DFT results

[transition-state theory on r2SCAN+rVV10 (no better than guessing on published processes)] TiSi2(001) (C54, bare) vs. SiO2 (amorphous, 4.1 OH/nm²), initial uptake of MoCl5 after the inhibitor bis(dimethylamino)dimethylsilane (100 Pa; a layer with a one-molecule gap in each cell wherever it stays), precursor partial pressure 10 Pa (remark: this method missed its lab check on sticking probabilities; first steps on ideal surfaces, not a film's selectivity; one patch of a glass that a learned potential made; the slab has a lower form; this approach missed its lab check on selectivity): log10 of the uptake rate on TiSi2(001) over that on SiO2 at 250 °C = 4.9
[optB88-vdW//rev-vdW-DF2] the reaction Al(MeCp)(CH3)2* → Al(CH3)2* + (MeCp)* on Al/Sc-terminated Al3Sc(111) (remark: this method puts whole depositions too far uphill): ΔrE for separately adsorbed species = -0.86 eV